Computed values

At the transition-state theory on rev-vdW-DF2//r2SCAN+rVV10 level, the reaction F* + Hf(MeCp)2Me(OMe) → Me* + Hf(MeCp)2F(OMe) (Hf(MeCp)2Me(OMe) = methoxo(methyl)bis(methylcyclopentadienyl)hafnium) on a-HfO2 surface covered with fluorine at 6.7 atoms/nm² (cell footprint 1.19 nm², gas pressure set to 10 Pa) (remark: this method missed its lab check on sticking probabilities; a lower path may exist; one patch of a glass that a learned potential made; the slab has a lower form; with estimated vibrations) shows a log10(k/s⁻¹) from the adsorbed state at 250 °C of -0.1.